Calculated properties

We ran LDA on Ba3SrO4 [Cmmm] (remark: doubtful: it includes the strain energy of another functional's geometry) and found that its formation energy is -2.92 eV/atom.

When MgO4SnZn2 [Pmm2, orthorhombic] is calculated with SCAN (remark: doubtful: it includes the strain energy of another functional's geometry), the formation energy is -1.72 eV/atom.

We ran GGA-PBEsol on AgInSe3SnTe [P1, triclinic] and found that its formation energy is -0.30 eV/atom.

We ran GGA-PBEsol on BeCa3N2O [P4/mmm, tetragonal] and found that its formation energy is -1.63 eV/atom.

When Co2PdSn4 [R-3m, rhombohedral] is calculated with r²SCAN, the formation energy is -0.06 eV/atom.

When CuPtW [P-6m2, hexagonal] is calculated with GGA-PBEsol, the formation energy is -0.08 eV/atom.

When Cd3SSe2TeZn [Amm2, orthorhombic] is calculated with r²SCAN, the formation energy is -0.67 eV/atom.

We ran GGA-PBEsol on CaAuZn2 [R3m] and found that its formation energy is -0.39 eV/atom.